cubic SrLa₃Al₄O₁₂ (space group Im3̄m), (211) face; r²SCAN; surface formation energy: 1.6 J/m²
rhombohedral BiSbTeSe₂ (space group R3m), (112̄0) face; r2SCAN+rVV10; surface formation energy: 0.5 J/m²
cubic MgPtTe (space group F4̄3m), (100) face; r²SCAN; surface formation energy: 0.7 J/m²
TiP-type ZrP, (101̄1) face; r²SCAN; surface formation energy: 1.6 J/m²
orthorhombic Sr₁₁P₆O₂ (space group Ibam), (411) face; r²SCAN; surface formation energy: 0.6 J/m²
hexagonal Pd₂Bi₃ (space group P6₃/mmc), (202̄1) face; r²SCAN (remark: perhaps lowered by a distortion); surface formation energy: 0.5 J/m²
triclinic KNa₁₁BiNb₃O₁₆ (space group P1), (1̄11) face; r²SCAN; surface formation energy: 0.5 J/m²
half-Heusler YPdSb, (100) face; r2SCAN+rVV10; surface formation energy: 1.3 J/m²
monoclinic Nb₄Fe₅Ni₂Si (space group C2/m), (110) face; r²SCAN; surface formation energy: 2.6 J/m²
orthorhombic Y₃Ge₅Br (space group Pmmn), (001) face; r2SCAN+rVV10; surface formation energy: 0.2 J/m²
trigonal CsLuAu₂Sb₂ (space group P3̄m1), (0001) face, another cut; r²SCAN; surface formation energy: 0.5 J/m²
CaY2Te4 (space group Pnma), (010) surface; r2SCAN+rVV10; surface formation energy: 0.5 J/m²